First-principles data

La3GaI3 in I4_132, cubic | r2SCAN+rVV10 | first-neighbor distance r(La–Ga) 3.02 Å | first-neighbor distance r(La–I) 3.32 Å